| crystal | symmetry | case | functional | remark | result |
|---|---|---|---|---|---|
| a 4-atom Ti cluster on monolayer 1T-HfS2 | - | lowest form found, unreacted with the surface | rev-vdW-DF2 | the same calculation in r2SCAN+rVV10 missed its lab check | energy gain per atom on clustering of isolated adatoms (positive if clustering is favorable) -0.22 eV; adatom detachment energy (one atom, final state an isolated adatom) -0.82 eV; ΔE per atom relative to bulk metal 0.92 eV; Eb = (E_slab + n E_atom − E_cluster/slab)/n 4.46 eV; fragmentation energy, N → 2 + 2 atoms, both fragments adsorbed -0.65 eV |
| a-GaZnO (Ga:Zn = 1:2) | - | Zn atom (bonded to 4 O at 1.93 to 2.19 Å), defect-free, melt-quenched sample 2 | LAK on r2SCAN geometries | such values missed their lab check; a learned potential made the glass | C_Q (e²qQ/h) of ⁶⁷Zn 20.8 MHz |
| clean (100)-oriented TiN surface | - | reaction Mo(NtBu)2(NMe2)2 → Mo(NtBu)2(NMe2)* + NMe2* (Mo(NtBu)2(NMe2)2 = bis(tert-butylimido)bis(dimethylamido)molybdenum) at a full inhibitor layer of acetic acid (bound by AcOH → C2H3O2* + ½ H2; 5.6 per nm²), less one molecule per cell,, 1.78 nm² surface unit cell, gas-phase pressure of 10 Pa | transition-state theory on rev-vdW-DF2//r2SCAN+rVV10 | not checked against measurements; a structure isn't fully relaxed; from a constrained structure, not a true saddle; with estimated vibrations | Arrhenius activation energy referenced to the adsorbed state at 250 °C 2.09 eV; log10 of the rate constant from the adsorbed state in s⁻¹ at 250 °C -11.6; log kb (base 10, backward reaction, s⁻¹) at 250 °C 3.7; log10 of the site-normalised forward rate (s⁻¹) at 250 °C, reverse step neglected -19.2 |
| Co at the Mo(110)/β-Si₃N₄(0001) coincidence interface | - | solute coverage 1 atom per 1.05 nm², 15:2 coincidence cell, 19.5° rotation, Si₃N₄ strained 3.6% and 1.5% | RPBE | the same calculation in r2SCAN missed its lab check; an idealized interface, with no sites tried inside the Si3N4 | Rice-Wang change in work of separation per solute atom, solute on the Mo fracture surface (negative if embrittling) 0.79 eV |
| monolayer WS2 on a polar monolayer of CuInP2S6 | - | 2×2 on 1×1 cells, the polar layer strained to fit, the polar layer's dipole away from WS2, which lies on its side without the Cu | HSE06 on r2SCAN+rVV10 geometries | not checked against measurements | valence band maximum relative to the vacuum above (at K in the supercell's folded zone) -6.126 eV; projected weight of the highest-energy valence band state on layer 1 from the bottom 0.00 %; projected weight of the highest-energy valence band state on layer 2 from the bottom 100 %; conduction band minimum at the supercell Γ point relative to the vacuum level above -4.806 eV; CBM weight on layer 1 from the bottom 98 %; CBM weight on layer 2 from the bottom 2 % |
| neutral B atom interacting with a neutral Cr atom in vacuum | - | ΔE = E_pair − ΣE_atom, lowest electronic state identified | scalar-relativistic Hartree-Fock | not checked against measurements | interaction energy at a separation of 0.35 Å 748.0 eV; interaction energy at a separation of 0.4 Å 537.1 eV; interaction energy at a separation of 0.45 Å 398.2 eV; interaction energy at a separation of 0.5 Å 300.3 eV; interaction energy at a separation of 0.6 Å 171.5 eV; interaction energy at a separation of 0.7 Å 97.33 eV |
| As DB with one Al, one Ga and one In back bond near the Al2O3/As-terminated In0.5Ga0.5As(001) interface | - | 1.0 Å into the In0.5Ga0.5As from interface 2, the lower As-terminated (001) face of In0.5Ga0.5As against Al2O3, total charge 0, reaction: As• + H2 → As-H + H | r2SCAN + harmonic transition-state theory | one path at one site in one model; the released atom ends up bonded, not free; only H's modes are counted, with one too many at the saddle; no tunnelling; not checked against measurements | forward-rate isotope ratio, H over D, at T = 125 °C 2.7; forward-rate isotope ratio, H over D, at T = 400 °C 1.8 |
| decomposition of adsorbed RuF to Ru and F adatoms on Ru(0001) precovered with 11.8 × 10¹⁴ O atoms/cm² | - | supercell area of 1.02 nm² | RPBE//rev-vdW-DF2 | this method puts whole depositions too far uphill; the products may have a lower form, or attract | reaction energy relative to isolated adsorbed species, without coadsorbate interactions 1.33 eV |
| Pd substitutional at the S site of freestanding single-layer 1T-SnS₂ | - | - | HSE06 | such sites, shapes and spins missed their lab check | total spin moment, charge state 0 0.0 μ_B; shortest Pd–Sn interatomic distance at charge 0 2.62 Å; Bader charge of the Pd atom in charge state 0 -0.40 e; total spin moment, charge state -1 1 μ_B; shortest Pd–Sn interatomic distance at charge -1 2.53 Å; Bader charge of the Pd atom in charge state -1 -0.26 e |
| clean silicon (001) 2×1 surface under an equibiaxial in-plane strain of −3.0% | - | neutral Ge atom on Si's site, 2.22 nm² supercell | HSE06-D3(BJ)//r2SCAN+rVV10 | r2SCAN+rVV10 missed its lab check | sixth-layer segregation energy, referenced to the ninth layer, negative if favourable 0.00 eV |
| 3C polytype of SiC (F-43m) in which antimony substitutes for 1.56% of the carbon atoms (7.6×10²⁰ dopants per cm³) | - | periodic neutral impurities, r2SCAN lattice of the undoped host, spin-orbit coupling neglected | r²SCAN | not checked against measurements | electron Fermi energy (EF − Ec) with the donors replaced by host atoms and their electrons compensated by jellium 0.422 eV |
| Ta(NH)Br₃* dissociation into TaBr₃* + NH* on the nitrogen-terminated (10-11) surface of ε-TaN | - | - | rev-vdW-DF2 | the saddle has no imaginary mode on a rigid slab; the barrier may be too low, as DFT didn't follow the whole path | dTS(Ta-N), breaking bond 3.30 Å; net atomic Bader charges summed over the adsorbate in the transition state -1.03 e; ZPE correction to Ea,fwd -0.01 eV |
| CNH_ad → CN_ad + H_ad on IrSi (011) (Si-terminated, axes b < a < c) | - | - | harmonic transition-state theory on rev-vdW-DF2 | this method missed its lab check on barriers | 200 °C forward rate constant, log10(k/s⁻¹) 1.7; 300 °C forward rate constant, log10(k/s⁻¹) 3.7; 400 °C forward rate constant, log10(k/s⁻¹) 5.1; log10 of the reverse rate coefficient in s⁻¹ per surface site at 300 °C, for unit coverages of the reacting species 5.1 |
| tetragonal (P42/nmc) ZrO2 with Ti on 12.5% of the cation sites | - | stress-free, one quasi-random Zr28Ti4O64 cell | PBEsol | the same calculation in r2SCAN+rVV10 missed its lab check; the tetragonal cell is distorted, and is tetragonal only on average | orientationally averaged static dielectric constant, clamped cell 52.5; lowest principal static dielectric constant at constant strain 21.0; intermediate principal static dielectric constant at constant strain 63.1; largest principal static εr at constant strain 73.5 |
| Si(110) with a single hydrogen atom chemisorbed on each first-layer silicon atom | - | etch step (*Si)(*SiH)2SiF + HCl(g) → (*SiH)2SiClF + *SiH (HCl breaking the Si-Si back bond), cell area 1.25 nm² | HSE06-D3(BJ)//r2SCAN+rVV10 | r2SCAN+rVV10 missed its lab check on barriers | Ea (from the adsorbed state) 2.16 eV; saddle-point energy relative to the separated-reactant asymptote 1.91 eV; reverse barrier 2.46 eV |
| α-quartz SiO₂ | P3₂21 | complex formed by a Zr atom occupying a Si lattice site and a Si vacancy, charge -1, spin 1/2, about C1 symmetry, nucleus: Si with 4 O at 1.61 to 1.62 Å, 4.15 Å from the atom with the most spin | HSE06 | - | N↑ − N↓ in the atom's Voronoi cell 0.000 electrons |